First-principles data

## NiRu₃ (P-6m2, hexagonal), (11-20) surface plane, 6.7 Å thick film
hybrid DFT (HSE06) results
calculated band gap: 0.00 eV